At the PBEsol level, the (100) surface of Ti$_2$NbCN$_2$ (I4mm, no. 107) (6.1 Å thick film) shows an average DOS within approximately ±0.2 eV of the Fermi level of 0.455 states/eV per atom.